Computed values

GGA-PBEsol predicts that Zn2Mg3S2Te3 in Imm2 has an electron effective mass of 0.17 m0.
rVV10 predicts that C6H2Cl2O4 in P21/c (-1% (001) biaxial strain) has an electron effective mass of 2.91 m0.